BiClFe (Pmn2_1) was studied in SevenNet-l3i5 (machine-learned potential), where its lowest ω_opt(Γ) (< 0 if imaginary) equals 41.35 cm-1.

Within PET-OMat-S (machine-learned potential), CoCuGa2 (Pmn2_1) is found to have a lowest ω_opt(Γ) (< 0 if imaginary) of 82.20 cm-1.

An ultrathin sheet of ordered In0.5Ga0.5Se was studied in DFT-PBEsol, where its lowest ω_opt(Γ) (< 0 if imaginary) equals 44.53 cm-1.

CHfSiW (Pmmm) was studied in DFT-PBE, where its lowest ω_opt(Γ) (< 0 if imaginary) equals -202.5 cm-1.

Within DFT-PBEsol, CoNiSi2 (P4/mmm) is found to have a lowest ω_opt(Γ) (< 0 if imaginary) of 119.8 cm-1.

Within PET-MAD-S 1.6 (machine-learned potential), an ultrathin sheet of S4TaW is found to have a lowest ω_opt(Γ) (< 0 if imaginary) of 116.5 cm-1.

Within PET-OMat-S (machine-learned potential), PbSi7C8 (P3m1) (at 5 GPa) is found to have a lowest ω_opt(Γ) (< 0 if imaginary) of 56.93 cm-1.

ordered Hf0.5Zr0.5SiO4 (I-4m2) ((001) biaxial strain, ε = -3%) was studied in MACE-MPA-0 (machine-learned potential), where its lowest ω_opt(Γ) (< 0 if imaginary) equals 112.3 cm-1.

cubic perovskite lead metastannate was studied in DFT (LDA), where its lowest ω_opt(Γ) (< 0 if imaginary) equals -128.4 cm-1.

Within SevenNet-l3i5 (machine-learned potential), CuNaNbO6Ta (R3) is found to have a lowest ω_opt(Γ) (< 0 if imaginary) of 66.90 cm-1.

Within DFT-PBE, AgAu2Ni (F-43m) (constrained to the Cu2NiAg lattice) is found to have a lowest ω_opt(Γ) (< 0 if imaginary) of 185.4 cm-1.

AlIn2P2Sb (I-4m2) ((001) biaxial strain, ε = -0.75%) was studied in DFT (LDA), where its lowest ω_opt(Γ) (< 0 if imaginary) equals 42.90 cm-1.

Within r²SCAN+rVV10, ordered Al0.5Ga0.5N (P3m1) ((11-20) biaxial strain, ε = -3%) is found to have a lowest ω_opt(Γ) (< 0 if imaginary) of 186.9 cm-1.

aluminum chloride oxide (Pmmn) (uniaxial strain ε = +1% along [100]) was studied in r²SCAN+rVV10, where its lowest ω_opt(Γ) (< 0 if imaginary) equals 131.1 cm-1.

Within GFN1-xTB (tight binding), ordered In0.5Ga0.5N (P3m1) (uniaxial strain ε = -0.5% along [11-20]) is found to have a lowest ω_opt(Γ) (< 0 if imaginary) of 78.90 cm-1.

BaBiCdF (P4/nmm) (uniaxial strain ε = +1% along [001]) was studied in DFT-r2SCAN, where its lowest ω_opt(Γ) (< 0 if imaginary) equals 35.87 cm-1.